{"formula": "potassium hexafluoroantimonate", "sg": "Fm-3m", "case": "+1% uniaxial strain parallel to [001]", "xc": "r²SCAN", "electron effective mass [m0]": 1.07}
{"formula": "silver aluminum selenide", "sg": "Ibam", "xc": "GGA-PBEsol", "electron effective mass [m0]": 0.19}
{"formula": "Na2CdZnF6", "sg": "Fm-3m", "xc": "r²SCAN", "electron effective mass [m0]": 0.49}
{"formula": "C10H6O6", "sg": "C2/c", "case": "at a pressure of 1.5 GPa", "xc": "rVV10", "electron effective mass [m0]": 2.77}
{"formula": "cesium manganese bromide", "sg": "Pm-3m", "case": "lattice fixed to that of CsMnCl3", "xc": "HSE", "electron effective mass [m0]": 0.29}
{"formula": "NaLiZnTe2", "sg": "P3m1", "case": "(0001) plane strained biaxially by +3%, remaining dimensions unchanged", "xc": "mTASK", "electron effective mass [m0]": 0.20}
{"formula": "C12H12N2Te2", "sg": "P-1", "case": "+1.2% uniaxial strain parallel to [001]", "xc": "r2SCAN+D3(BJ)", "electron effective mass [m0]": 1.20}
{"formula": "COTe", "sg": "R3m", "xc": "PBEsol+D3(BJ)", "electron effective mass [m0]": 1.68}